Calculated properties

| formula | case | functional | remark | result |
|---|---|---|---|---|
| GaN(0001), with OH on three in four of the top Ga atoms and H2O on the rest | Si atom (in SiH3; bonded to 3 H, and to O of the surface) of the adsorbed product of the step O-H* + SiH3(NiPr2) → O-SiH3* + HNiPr2, coverage 0.95 per nm² | PBEsol ΔSCF on r2SCAN+rVV10 geometries | its lab check passed, but had no case like this; the slab has an unscreened polarization field; the surface is metastable, as it has a lower form; the slab's own field lowers the top's lines by roughly 0.2 eV against the substrate's; the product may have lower forms | Si 2p3/2 core ionization energy (relative to the vacuum level of the surface with no adsorbate, calibrated using one experimental peak) 105.72 eV |
| bare Si0.5Ge0.5(100), with buckled dimers (p(2×2)) | surface Si atom (bonded to Si and 2 Ge, and to I of the adsorbate; 0.7 Å below the adsorbate-free surface's top heavy atom) beside intact adsorbed SiH2I2, coverage 0.82 per nm² | HSE06 ΔSCF on r2SCAN+rVV10 geometries | its lab check passed, but had no case like this; one random arrangement of the alloy; at best metastable, as a reacted form is lower | Si 2p3/2 core ionization energy (relative to the vacuum level of the surface with no adsorbate, calibrated using one experimental peak) 104.82 eV; Si 2p3/2 relative binding energy (substrate line set to zero) 0.60 eV |
| α-cristobalite SiO2(101) with 4.9 single silanols per nm² | surface Si atom (bonded to 3 O, and to F of the adsorbate; 0.8 Å below the adsorbate-free surface's top heavy atom) beside adsorbed atomic F, coverage 0.61 per nm² | r2SCAN ΔSCF on r2SCAN+rVV10 geometries | its lab check passed, but had no case like this; at best metastable, as a reacted form is lower; a bond of the surface opens | Si 2p3/2 core ionization energy (relative to the vacuum level of the surface with no adsorbate, calibrated using one experimental peak) 109.13 eV; Si 2p3/2 relative binding energy (substrate line set to zero) 0.48 eV; initial-state component of the Si 2p3/2 binding energy shift with respect to the substrate line 0.29 eV; final-state relaxation term in BE(Si 2p3/2) − BE(substrate Si 2p3/2) 0.19 eV |
| bare monoclinic HfO2(001) | Si atom (in C6H16NSi; bonded to 2 H and N, and to O of the surface) of reacted SiH3(NiPr2) (split into C6H16NSi (on Hf and O) and H (on Hf)), coverage 0.95 per nm² | HSE06 ΔSCF on r2SCAN+rVV10 geometries | its lab check passed, but had no case like this; the surface is metastable, as it has a lower form; other products may be lower | Si 2p3/2 core ionization energy (relative to the vacuum level of the surface with no adsorbate, calibrated using one experimental peak) 107.26 eV |
| Si(100)-(2×1), with one NH2 and one H on each dimer, and every NH2 on the same side of the row | surface Si atom (bonded to H and 2 Si, and to F of the adsorbate; 1.6 Å below the adsorbate-free surface's top heavy atom) beside reacted XeF2 (split into Xe (with no bond to the surface) and 2 × F (on Si)), coverage 0.85 per nm² | PBEsol ΔSCF on r2SCAN+rVV10 geometries | its lab check passed, but had no case like this; other products may be lower | Si 2p3/2 core ionization energy (relative to the vacuum level of the surface with no adsorbate, calibrated using one experimental peak) 104.64 eV; Si 2p3/2 relative binding energy (substrate line set to zero) 1.26 eV |
| amorphous Al2O3 with 7.2 OH per nm² | Si atom (in SiH3; bonded to 3 H, and to O of the surface) of the adsorbed product of the step O-H* + SiH3(NiPr2) → O-SiH3* + HNiPr2, coverage 0.90 per nm² | HSE06 ΔSCF on r2SCAN+rVV10 geometries | its lab check passed, but had no case like this; one small patch, and a learned potential made the glass; the surface is metastable, as it has a lower form; the product may have lower forms | Si 2p3/2 core ionization energy (relative to the vacuum level of the surface with no adsorbate, calibrated using one experimental peak) 106.10 eV |
| bare (0001) face of beta-Si3N4 | Si atom (bonded to 3 H and Si; 2.5 Å above the adsorbate-free surface's top heavy atom) of intact adsorbed Si2H6, adsorbate coverage of 0.67 per nm² | HSE06 ΔSCF on r2SCAN+rVV10 geometries | its lab check passed, but had no case like this; the surface is metastable, as it has a lower form; at best metastable, as a reacted form is lower | Si 2p3/2 core ionization energy (relative to the vacuum level of the surface with no adsorbate, calibrated using one experimental peak) 106.10 eV; Si 2p3/2 relative binding energy (substrate line set to zero) -0.71 eV |
| bare Co(0001) | Si atom (in SiH3; bonded to 3 H, and to 3 Co of the surface) of the adsorbed product of the step SiH3(NiPr2) → SiH3* + NiPr2*, coverage 1.19 per nm² | r2SCAN ΔSCF on r2SCAN+rVV10 geometries | its lab check passed, but had no case like this; the product may have lower forms | Si 2p3/2 binding energy (referenced to the Fermi level, calibrated to one measured line) 99.66 eV |
| clean (001) face of TiSi2 in the C54 structure | surface Si atom (bonded to 4 Ti and 3 Si, and to Zn of the adsorbate; level with the adsorbate-free surface's top heavy atom; one of 2 alike) beside intact adsorbed ZnMe2, adsorbate coverage of 0.64 per nm² | RPBE ΔSCF on r2SCAN+rVV10 geometries | its lab check passed, but had no case like this; the thin slab distorts; the surface is metastable, as it has a lower form | Si 2p3/2 binding energy (referenced to the Fermi level, calibrated to one measured line) 99.06 eV; Si 2p3/2 relative binding energy (substrate line set to zero) -0.02 eV |
| bare GaAs(110) surface | Si atom (in Cl5Si2; bonded to 3 Cl and Si) of reacted Si2Cl6 (split into Cl5Si2 (on As) and Cl (on Ga)), adsorbate coverage of 0.74 per nm² | HSE06 ΔSCF on r2SCAN+rVV10 geometries | its lab check passed, but had no case like this; other products may be lower | Si 2p3/2 core ionization energy (relative to the vacuum level of the surface with no adsorbate, calibrated using one experimental peak) 107.97 eV |
| bare Cu(100) | Si atom (in SiH3; bonded to 3 H, and to 4 Cu of the surface; one of 2 alike) of reacted Si2H6 (split into 2 × SiH3 (on Cu)), coverage 0.99 per nm² | PBEsol ΔSCF on r2SCAN+rVV10 geometries | its lab check passed, but had no case like this; other products may be lower | Si 2p3/2 binding energy (referenced to the Fermi level, calibrated to one measured line) 100.03 eV |
| clean NiSi(010) (Pnma setting, b the shortest axis) | surface Si atom (bonded to 4 Ni and Si, and to Cl of the adsorbate; level with the adsorbate-free surface's top heavy atom) beside intact adsorbed AlMeCl2, adsorbate coverage of 0.89 per nm² | r2SCAN ΔSCF on r2SCAN+rVV10 geometries | its lab check passed, but had no case like this; the thin slab distorts; the surface is metastable, as it has a lower form; at best metastable, as a reacted form is lower | Si 2p3/2 binding energy (referenced to the Fermi level, calibrated to one measured line) 99.94 eV; Si 2p3/2 relative binding energy (substrate line set to zero) 0.37 eV; initial-state component of the Si 2p3/2 binding energy shift with respect to the substrate line 0.34 eV; final-state relaxation term in BE(Si 2p3/2) − BE(substrate Si 2p3/2) 0.03 eV |
| hydroxylated wz-ZnO(0001) (5.6 μ-OH nm⁻²) | Si atom (bonded to 3 H and Si, and to O of the surface) of intact adsorbed Si2H6, adsorbate coverage of 0.92 per nm² | PBEsol ΔSCF on r2SCAN+rVV10 geometries | its lab check passed, but had no case like this; the slab has an unscreened polarization field; the slab's own field lowers the top's lines by roughly 0.2 eV against the substrate's; at best metastable, as a reacted form is lower; a bond of the surface opens | Si 2p3/2 core ionization energy (relative to the vacuum level of the surface with no adsorbate, calibrated using one experimental peak) 104.10 eV |